gas-phase abstraction Ru(acac)2(CO)2 + H → Ru(CH3C(O)CHC(CH2)O)(acac)(CO)2 + H2, acac: acetylacetonate by r2SCAN-D4//ωB97X-D3(BJ) (remark: the same calculation in ωB97M-V missed its lab check on transition metals' reaction enthalpies) => reaction enthalpy at 298 K -56.6 kJ/mol